Q: What does RPBE//r²SCAN+rVV10 give for the reaction O-H* + SiBr4 → O-SiBr3* + HBr (first ligand exchange) on hydroxylated α-Al2O3(0001), with 15.3 bridging OH per nm² (A_cell = 1.37 nm²) (remark: not checked against measurements)?
A: The E_ads before reaction (negative = bound) is 0.25 eV, the net energy change from isolated reactants to isolated products is 0.55 eV and the ΔE from infinitely separated reactants to infinitely separated products for the best of the sites tested is 0.41 eV.

Q: What does rev-vdW-DF2//r²SCAN+rVV10 give for the ligand transfer F* + BBr3 → Br* + BFBr2, which hands Br to a top Hf atom (originally bonded to 5 F and 1 O) on am-HfO2 with 6.7 F per nm² of surface (1.19 nm² slab cell) (remark: not checked against measurements; one patch of a glass that a learned potential made; the surface is metastable, as it has a lower form)?
A: The reactant adsorption energy before reaction (negative means binding) is -1.00 eV, the energy of reaction between the separated reactants and the separated products is -0.36 eV, the reaction energy to the adsorbed products, referenced to the separated reactants, excluding desorption is -0.41 eV and the energy of the desorbed gaseous product relative to its adsorbed state is 0.04 eV.

Q: What does RPBE//r²SCAN+rVV10 give for the reaction N-H* + VCl4 → N-VCl3* + HCl (first ligand exchange) on β-Si3N4(0001) terminated with 6.0 NH2 and 6.0 NH groups per nm² (in-plane supercell area 1.50 nm²) (remark: not checked against measurements)?
A: The reactant adsorption energy (negative if bound) is 0.25 eV.

Task: estimate the rev-vdW-DF2//r²SCAN+rVV10 result for the reaction H2 → H* + H* (dissociative adsorption) on adsorbate-free Ti(0001) (in-plane supercell area 1.19 nm²) (remark: not checked against measurements; its electronic state is in doubt; may bind too weakly, as it quenches the slab's magnetism in r2SCAN+rVV10; r2SCAN+rVV10's magnetism here may be an artefact).
Answer: reactant adsorption energy (negative if bound) -0.26 eV

Task: estimate the RPBE//r²SCAN+rVV10 result for the reaction Al-O-H* + Zr(NMe2)4 → Al-O-Zr(NMe2)3* + HNMe2 (next cycle's ligand exchange; following O-H* + AlMe3 → O-AlMe2* + CH4 and then O-AlMe2* + H2O → O-AlMe(OH)* + CH4 and then O-AlMe(OH)* + H2O → O-Al(OH)2* + CH4; the grafted Al is bonded to one O and one OH of the surface) on α-cristobalite SiO2(101) surface with 4.9 single silanol groups/nm² (A_cell = 1.63 nm²) (remark: not checked against measurements; includes a rearrangement of the surface; the starting surface has a lower form).
Answer: E_ads before reaction (negative = bound) -0.55 eV

Q: What does HSE06-D3(BJ)//r²SCAN+rVV10 with a CCSD(T) cluster correction give for the etch step (*Si)2(*SiH)Si• + BCl3(g) → (*Si)2(*SiH)SiCl + BCl2(g) (the dangling bond taking Cl from BCl3) on Si(100)-(2×1):H with one H per dimer atom (A_cell = 1.18 nm²) (remark: not checked against measurements)?
A: The E_ads of the reactant (negative if bound) is -0.42 eV, the net energy change from isolated reactants to isolated products is 0.85 eV, the E(adsorbed products) − E(separated reactants) is 0.62 eV and the energy required to desorb the volatile reaction product is 0.23 eV.

Q: What does RPBE//r²SCAN+rVV10 give for the etch step (*NH)(*O)SiF2 + HCl(g) → (*NH)SiClF2 + *OH (HCl breaking the Si-O back bond; once the site has reacted with 1 HF) on amorphous Si2N2O surface with 1.7 NH2/nm², 3.4 OH/nm² and 3.4 NH/nm² (Si site (starting bonds F 1.58, F 1.60, O 1.62, N 1.68 Å) whose 1.62 Å bond is broken, cell area 1.18 nm²) (remark: not checked against measurements; a proton is already shared or passed in the adsorbed state; one patch of a glass that a learned potential made; one site of one small amorphous model; the surface is metastable, as it has a lower form)?
A: The E_ads of the reactant (negative if bound) is -0.41 eV.

Task: estimate the r²SCAN+rVV10 result for the reaction NH3 → NH2* + H* (dissociative adsorption) on adsorbate-free Pd(111) (in-plane supercell area 1.05 nm²) (remark: not checked against measurements; r2SCAN+rVV10's magnetism here may be an artefact).
Answer: reactant adsorption energy (negative if bound) -1.05 eV and E_rxn (product vs. separated reactants) -0.64 eV

Task: estimate the rev-vdW-DF2//r²SCAN+rVV10 result for the reaction BH3(g) + Cl* → BH2* + HCl(g) (exchange with a surface group; the two bonds swap partners) at a surface Ge atom on Cl-covered Ge(111) (in-plane supercell area 1.25 nm²) (remark: not checked against measurements).
Answer: reactant adsorption energy (negative if bound) -0.22 eV, E(separated products) − E(separated reactants) 0.17 eV, reaction energy to the adsorbed product state, referenced to the separated reactants, before desorption 0.03 eV and energy needed to release the adsorbed product into the gas phase 0.14 eV

Q: What does RPBE//r²SCAN+rVV10 give for the reaction NH3(g) + CH3* → NH2* + CH4(g) (exchange with a surface group; the molecule's H atom bonds to the surface group's C atom, and the rest of the molecule stays on the surface) at a surface Ga atom on otherwise clean GaN(10-10) surface (with an H-terminated N neighbour, 1.32 nm² supercell) (remark: not checked against measurements)?
A: The reactant adsorption energy (negative if bound) is -0.99 eV, the E(separated products) − E(separated reactants) is -0.40 eV, the reaction energy to the adsorbed product state, referenced to the separated reactants, before desorption is -0.24 eV and the energy needed to release the adsorbed product into the gas phase is -0.16 eV.

Task: estimate the ωB97M-V//r²SCAN+rVV10 result for the ligand transfer F* + Si(CH3)3(NMe2) → NMe2* + SiF(CH3)3, which hands NMe2 to a top Hf atom (originally bonded to 6 F) on amorphous HfF4 (1.39 nm² slab cell) (remark: not checked against measurements; one site of one small amorphous model).
Answer: reactant adsorption energy before reaction (negative means binding) -1.71 eV, energy of reaction between the separated reactants and the separated products -0.20 eV, reaction energy to the adsorbed products, referenced to the separated reactants, excluding desorption -1.01 eV and energy of the desorbed gaseous product relative to its adsorbed state 0.82 eV

Q: What does r²SCAN+rVV10 give for the reaction AsH3(g) → AsH2* + H* (dissociative adsorption; AsH2 goes to the Al atom and H to the N atom) at two bonded surface atoms (bare Al and bare N) on clean (10-10)-oriented AlN surface (A_cell = 1.23 nm²) (remark: not checked against measurements)?
A: The E_ads before reaction (negative = bound) is -0.98 eV and the energy change on forming the product from the separated reactants is -2.25 eV.

Q: What does rev-vdW-DF2//r²SCAN+rVV10 give for the reaction AlMe2(OiPr) → AlMe(OiPr)* + Me* (dissociative adsorption) on adsorbate-free Cu(111) (in-plane supercell area 0.88 nm²) (remark: not checked against measurements)?
A: The reactant adsorption energy (negative if bound) is -1.14 eV and the E_rxn (product vs. separated reactants) is -0.96 eV.

Task: estimate the RPBE//r²SCAN+rVV10 result for the reaction H2(g) → H* + H* (dissociative adsorption; H goes to the N rest atom and H to the In adatom) at an adatom and the nearest rest atom (bare In and bare N) on clean (2×2)-reconstructed InN(000-1) with indium adatoms (in-plane supercell area 1.30 nm²) (remark: not checked against measurements).
Answer: reactant adsorption energy (negative if bound) 0.01 eV and E_rxn (product vs. separated reactants) -2.33 eV

Task: estimate the HSE06-D3(BJ)//r²SCAN+rVV10 result for the reaction O-InCl2* + H2O → O-InCl(OH)* + HCl (co-reactant's ligand exchange; following O-H* + InCl3 → O-InCl2* + HCl; the grafted In is bonded to one O and one OH of the surface) on hydroxylated bixbyite In2O3(111) with 3.4×10¹⁴ cm⁻² bridging OH groups (in-plane supercell area 1.78 nm²) (remark: not checked against measurements).
Answer: reactant adsorption energy (negative if bound) -1.01 eV, E(separated products) − E(separated reactants) 0.98 eV, reaction energy to the adsorbed product state, referenced to the separated reactants, before desorption 0.68 eV and energy needed to release the adsorbed product into the gas phase 0.30 eV

Q: What does r²SCAN+rVV10 give for the reaction O-H* + Ta(NMe2)5 → O-Ta(NMe2)4* + HNMe2 (first ligand exchange) on hydroxylated anatase TiO2(001), with 4.7 terminal OH per nm² (1.28 nm² cell) (remark: not checked against measurements; charge probably enters the slab's conduction band, so it's sensitive to the k-mesh and method)?
A: The reactant adsorption energy (negative if bound) is -0.86 eV.

Task: estimate the RPBE//r²SCAN+rVV10 result for the reaction O-H* + Zr(NEt2)4 → O-Zr(NEt2)3* + HNEt2 (first ligand exchange) on hydroxylated monoclinic ZrO2(-111), with 4.5 bridging OH per nm² (1.33 nm² cell) (remark: not checked against measurements; includes a rearrangement of the surface).
Answer: E_ads before reaction (negative = bound) 1.18 eV

Task: estimate the HSE06-D3(BJ)//r²SCAN+rVV10 result for the etch step (*Ge)2(*GeH)Si(OH) + H2O(g) → (*Ge)(*GeH)Si(OH)2 + *GeH (H2O breaking the Si-Ge back bond) on Si0.5Ge0.5(100) with Si–OH and Ge–H on every dimer, alternating between the two sides of the row (1.22 nm² slab cell, reaction at the Si with starting bonds of 1.66 Å to O and 2.38, 2.39 and 2.46 Å to Ge, of which the 2.39 Å one is cleaved) (remark: not checked against measurements; one random arrangement of the alloy).
Answer: E_ads of the reactant (negative if bound) -0.62 eV, energy of reaction (infinitely separated reactants to product) -0.29 eV and energy of reaction from isolated reactants to product at the most favorable site sampled -0.36 eV

Task: estimate the rev-vdW-DF2//r²SCAN+rVV10 result for the reaction CCTBA → CO* + C11H10Co2O5* (dissociative adsorption) on TiN(100) surface, no adsorbates or surface termination groups (in-plane supercell area 1.16 nm²) (remark: not checked against measurements; a bond of the adsorbed molecule has already changed).
Answer: reactant adsorption energy (negative if bound) -2.13 eV

Q: What does rev-vdW-DF2//r²SCAN+rVV10 give for the etch step *ZnF + HF(g) → *ZnF-F + H (on 1 O), where F is shared with Zn (HF splitting its H-F bond; once the site has reacted with 1 HF) on clean wurtzite ZnO(10-10) surface (A_cell = 1.34 nm²) (remark: not checked against measurements)?
A: The E_ads of the reactant (negative if bound) is -1.00 eV, the energy of reaction (infinitely separated reactants to product) is -0.93 eV and the E_product,min − E_reactants for the same dissociation, product bonding not necessarily as written is -1.05 eV.